Calculated properties

Task: estimate the r2SCAN result for the (010) surface of Mg3Au2Zn4 in C2/m (6.4 Å film).
Answer: work function φ 4.1 eV

Q: What does MVS give for a (001) film of In2 Pd1 Zr1 (≈10-Å-thick layer, indices in the ordered crystal's lattice basis)?
A: The electronic density of states near the Fermi level (within about 0.2 eV) is 0.584 states/eV per atom.

Q: What does LDA+SOC give for an Ag1 Ca1 Sr1(110) slab in I4mm, #107 (10.7-Å-thick slab)?
A: The electronic density of states near the Fermi level (within about 0.2 eV) is 0.903 states/eV per atom.

Task: estimate the LDA result for Ca4 In1 Zn3 in I4/mmm, #139.
Answer: electronic density of states near the Fermi level (within about 0.2 eV) 0.587 states/eV per atom

Q: What does HSE06 give for a neutral In-on-Y antisite defect (InY) in In1 N3 Sc1 Y1 in P2/m, #10 (24-site supercell)?
A: The calculated max. energy gap near EF is 2.487 eV and the calculated E_LUMO − E_HOMO is 2.487 eV.

Q: What does r2SCAN+SOC give for an As-for-Cu substitution (AsCu) in rhombohedral perovskite LaCuO3 (substitution level 1/8)?
A: The electronic density of states near the Fermi level (within about 0.4 eV) is 0.261 states/eV per atom.

Task: estimate the PET-OMAD-S (machine-learned potential) result for an Ag1 Hf1 In1 Pd1(110) slab in F-43m, #216 (4.7-Å-thick slab).
Answer: E_surf 1.2 J/m^2

Q: What does LDA give for Ca2 O8 Sr1 V2 in C2/m, #12?
A: The directionally averaged hole effective mass (harmonic mean) is 2.574 m_e.

Task: estimate the MS-PBEl result for Au1 Pd4 Sn1 in Pm, #6.
Answer: electronic density of states near the Fermi level (within about 0.4 eV) 0.506 states/eV per atom

Task: estimate the PBEsol result for a neutral Ni-on-Sn antisite in Sc5Ni2Sn in Fmmm (32-atom cell, from the pure elements).
Answer: formation energy 1.3 eV

Task: estimate the vdW-DF-cx result for a Nb2 Ta1 W8(001) slab in C2/m, #12 (6.9-Å-thick slab).
Answer: electronic density of states near the Fermi level (within about 0.2 eV) 0.926 states/eV per atom

Q: What does r2SCAN give for a (010) film of Hf2CuGe (about 8 Å thick (on the ordered crystal's own axes), with Ni for the outermost Cu)?
A: The electronic density of states near the Fermi level (within about 0.2 eV) is 0.662 states/eV per atom.

Task: estimate the PBEsol+D3(BJ) result for C substituting for N in PNO in P32 (11.1% C).
Answer: net spin magnetization integrated over the cell 1 μB and maximum site-projected spin moment 0.691 μB

Task: estimate the MACE-MPA-0 (machine-learned potential) result for a neutral Cl vacancy in RbLi2InCl6 in R-3 (30-atom cell, from the pure elements).
Answer: formation energy 2.6 eV

Q: What does PBEsol give for a neutral Ge monovacancy (VGe) (site 3 of 4) in C2 Ge4 Si5 Sn1 in P3m1, #156 (relative to the pure elements, supercell of 36 atoms)?
A: The formation energy is 1.7 eV.

Q: What does LDA give for a Bi1 Pd8 Pt2(100) slab in C2/m, #12 (20.7-Å-thick slab)?
A: The electronic density of states near the Fermi level (within about 0.2 eV) is 1.305 states/eV per atom.

Q: What does PBEsol give for Cd substituting for Al in TiMo5Al2 in P-4m2 (1 in 8)?
A: The substitutional energy is 2.2 eV.

Task: estimate the PET-OMat-S (machine-learned potential) result for Ag1 Cd1 In1 S3 in Cm, #8.
Answer: VRH shear modulus G 15.85 GPa, isotropic Young's modulus in the Voigt–Reuss–Hill (VRH) scheme 43.12 GPa, νH 0.360, longitudinal wave speed cL in a polycrystal 3.942 km s⁻¹, transverse acoustic velocity vT in polycrystalline form 1.844 km s⁻¹ and Debye temperature from elastic constants 209.7 K

Q: What does r2SCAN+D3(BJ) give for a Ge-for-Al substitution (GeAl) in Al1 In2 N4 Sc1 in P2/m, #10 (substitution level 1/4) (remark: doubtful: it includes the strain energy of another functional's geometry)?
A: The substitutional energy is 3.7 eV.

Q: What does PBEsol give for a neutral As-on-S antisite defect (AsS) (site 1 of 2) in Ag1 As1 O1 S1 in P2_1, #4 (relative to the pure elements, supercell of 32 atoms)?
A: The formation energy is 1.5 eV.

Task: estimate the r2SCAN result for Ca1 In4 Mg1 Ni2 in Amm2, #38.
Answer: volume per atom 20 Å³/atom

Q: What does HISS give for Cu1 Ga1 Pd6 in P4/mmm, #123?
A: The electronic density of states near the Fermi level (within about 0.4 eV) is 0.598 states/eV per atom.

Q: What does PBEsol give for an Al1 Ba1 Ga1(11-20) slab in P-6m2, #187 (13.3-Å-thick slab)?
A: The electronic density of states near the Fermi level (within about 0.2 eV) is 0.796 states/eV per atom.

Q: What does MACE-MPA-0 (machine-learned potential) give for a neutral P-on-Ge antisite defect (PGe) in a sheet of germanium phosphide (P-rich case, periodic cell with 48 atoms)?
A: The formation energy is 0.4 eV.

Q: What does r2SCAN+rVV10 give for Cl5 Co1 Cs3 in I4/mcm, #140?
A: The maximum site-projected spin moment is 2.540 μB.
As measured, it has an ordered moment of 3.2 μB (tetragonal, for Co, neutron diffraction).

Q: What does OFR2 give for a C-for-O substitution (C_O) (site 1 of 2) in trirutile Ta2VO6 (substitution level 1/24) (remark: not the ground state; doubtful: it includes the strain energy of another functional's geometry)?
A: The substitutional energy is 5.3 eV.

Task: estimate the r2SCAN result for a neutral V vacancy in GdV4Mn3O12 in Im-3 (40-atom cell).
Answer: electronic density of states near the Fermi level (within about 0.4 eV) 0.264 states/eV per atom, spin polarization near EF 99.76 %, net spin magnetization integrated over the cell 49 μB and maximum site-projected spin moment 6.782 μB

Task: estimate the PBEsol result for a neutral Sn monovacancy (VSn) in Ga2 Sn1 Y5 in Fmmm, #69 (32-site supercell) (remark: doubtful: it relaxed to a cell whose proportions differ from the given one's by over 8%).
Answer: electronic density of states near the Fermi level (within about 0.4 eV) 1.164 states/eV per atom

Q: What does PBEsol give for a Si-for-Al substitution (SiAl) (8-fold site) in Al4 Ir5 Zn1 in P4/mmm, #123 (substitution level 1/16)?
A: The substitutional energy is 1.0 eV.

Q: What does LDA give for a sheet of I2 La2 Pb1 in R-3m, #166 (2L)?
A: The ionization potential is 4.4 eV.

Q: What does HSE06 give for Al substituting for Y (site 1 of 2) in LaY2LuO6 in R3 (1 in 6)?
A: The calculated max. energy gap near EF is 5.537 eV and the calculated E_LUMO − E_HOMO is 5.537 eV.

Task: estimate the PET-OMat-S (machine-learned potential) result for the (001) surface of VIr2 in I41/amd (11.5 Å film).
Answer: E_surf 3.2 J/m^2